{"compound": "cubic Tc2MoGe", "space_group": "Fm-3m", "system": "at: X", "method": "PBEsol, harmonic", "lowest optical phonon at Γ (negative if imaginary) by PBEsol [cm⁻¹]": 134, "highest phonon at Γ without the LO shift by PBEsol [cm⁻¹]": 244, "lowest phonon among the waves that double the cell (negative if imaginary) by PBEsol [cm⁻¹]": -41, "most imaginary phonon (negative, or 0 if there is none) by PBEsol [cm⁻¹]": -41, "top of the phonon spectrum by PBEsol [cm⁻¹]": 266, "lowest phonon at X (negative if imaginary) by PBEsol [cm⁻¹]": -41}
{"compound": "trigonal Zn2P2Se6", "space_group": "P-31m", "method": "rev-vdW-DF2", "volume [Å³/atom]": 23}
{"compound": "rhombohedral Ca2AsI", "space_group": "R-3m", "method": "G₀W₀@r2SCAN (with r2SCAN's spin-orbit coupling added)", "calculated least direct gap by G0W0 with spin-orbit coupling [eV]": 3.24, "calculated excess of the least direct gap over the band gap by G0W0 with spin-orbit coupling [eV]": 0.47}
{"compound": "orthorhombic AuPb2CaO6", "space_group": "Cmmm", "method": "DFT-PBEsol", "net magnetic moment [μB/atom]": 0.0}
{"compound": "cubic Tl2YCa", "space_group": "Fm-3m", "method": "DFT-r2SCAN", "formation energy [eV/atom]": -0.5}
{"compound": "Heusler BiPd2Y", "method": "r2SCAN, for the best-conducting or the mean polarisation", "remark": "above a zero of ε1 at 0.60 eV that is too damped to count", "energy of the lowest plasmon for the best-conducting or the mean polarisation [eV]": 12.26}
{"compound": "tetragonal TaSrKO4", "space_group": "P4/nmm", "method": "DFT-r2SCAN", "volume [Å³/atom]": 15}
{"compound": "orthorhombic SnSr2S3F2", "space_group": "Pnma", "method": "DFT-r2SCAN", "net magnetic moment [μB/atom]": 0.0}
{"compound": "cubic PdLi2Sb", "space_group": "F-43m", "method": "DFT-r2SCAN", "volume [Å³/atom]": 16}
{"compound": "tetragonal Sr4Sb4I3", "space_group": "I4/mmm", "method": "optB86b-vdW", "net magnetic moment [μB/atom]": 0.0}
{"compound": "Li2BeSi", "space_group": "P63/mmc", "method": "DFT-r2SCAN", "density [g/cm³]": 1.52, "energy above competing phases [meV/atom]": -21, "cohesive energy [eV/atom]": 3.13, "states at Fermi level [per eV per atom]": 0.08}
{"compound": "NaBCl4", "space_group": "I-42m", "method": "DFT-r2SCAN", "density [g/cm³]": 2.08, "energy above competing phases [meV/atom]": 13, "cohesive energy [eV/atom]": 3.51}
{"compound": "cubic Cu2LiSi", "space_group": "Fm-3m", "method": "DFT-PBE", "lowest plasma frequency of any direction [eV]": 7.58, "highest plasma frequency of any direction [eV]": 7.58, "root-mean-square Fermi velocity [10⁵ m/s]": 10.64, "resistivity times mean free path [10⁻¹⁶ Ω m²]": 9.2, "resistivity times mean free path, along the best axis [10⁻¹⁶ Ω m²]": 9.2, "resistivity times mean free path, along the worst axis [10⁻¹⁶ Ω m²]": 9.2}
{"compound": "HfAs2", "space_group": "Pnma", "method": "r2SCAN+rVV10", "net magnetic moment [μB/atom]": 0.0}
{"compound": "TiTaRe2", "space_group": "Fm-3m", "method": "r2SCAN, quasi-harmonic to first order", "mean linear thermal expansion at 300 K by r2SCAN [10⁻⁶/K]": 5.0, "mean linear thermal expansion from 300 to 1000 K by r2SCAN [10⁻⁶/K]": 5.3, "mean Grüneisen parameter at 300 K by r2SCAN": 1.62}
{"compound": "RhIrO4", "space_group": "P2/c", "method": "DFT-r2SCAN", "calculated band gap [eV]": 0.0}
{"compound": "ReZn", "space_group": "P-6m2", "method": "DFT-r2SCAN", "logarithmic mean energy of the phonons that couple in r2SCAN [meV]": 14.7, "London penetration depth without defects in r2SCAN [nm]": 58, "coherence length without defects in r2SCAN [nm]": 62, "spread of the superconducting gap over the Fermi surface in r2SCAN [%]": 73, "product of λ and the phonons' mean square energy in r2SCAN [meV²]": 203}
{"compound": "hexagonal TaCaN2", "space_group": "P63/mmc", "method": "DFT-r2SCAN", "width of the clear window above the lowest plasmon [eV]": 0.00, "width of the hyperbolic range of photon energy [eV]": 0.43, "chroma C*": 17, "lightness L*": 52, "redness a*": 10, "yellowness b*": -14}
{"compound": "hexagonal Be2Th3Si3F", "space_group": "P-62m", "method": "DFT-r2SCAN", "density [g/cm³]": 7.52, "cohesive energy [eV/atom]": 5.58, "states at Fermi level [per eV per atom]": 0.435}
{"compound": "pseudowollastonite-type BaGeO3", "method": "r2SCAN+rVV10", "net magnetic moment [μB/atom]": 0.0}
{"compound": "tetragonal Ru2NdSi2", "space_group": "I4/mmm", "method": "PBEsol, quasi-harmonic to first order", "mean linear thermal expansion at 300 K by PBEsol [10⁻⁶/K]": 6.9, "mean linear thermal expansion from 300 to 1000 K by PBEsol [10⁻⁶/K]": 7.4, "mean Grüneisen parameter at 300 K by PBEsol": 1.37}
{"compound": "orthorhombic Li2KAs", "space_group": "Pmmn", "method": "DFT-r2SCAN", "volume [Å³/atom]": 23}
{"compound": "orthorhombic FeAgSe2", "space_group": "Pmc21", "method": "r2SCAN+rVV10", "density-of-states mass of the electrons [mₑ]": 6.24, "electron mass in the lightest direction [mₑ]": 1.41, "electron mass in the heaviest direction [mₑ]": 15.84, "electrons' distance to the next band at their edge [eV]": 0.00, "density-of-states mass of the holes [mₑ]": 0.98, "hole mass in the lightest direction [mₑ]": 0.59}
{"compound": "orthorhombic Hg2MoO4·H2O", "space_group": "Pbcn", "method": "DFT-r2SCAN", "volume [Å³/atom]": 16}